Q: What does r2SCAN give for trigonal SnAu4MgLa2 (P-3m1, no. 164)?
A: The permittivity at 633 nm (ε1) is -3.4 and the permittivity at 633 nm (ε2) is 15.

Q: What does r2SCAN+rVV10 give for monoclinic SnY3Te2 (C2/c, no. 15)?
A: The permittivity at 633 nm (ε1) is 7.2 and the permittivity at 633 nm (ε2) is 9.7.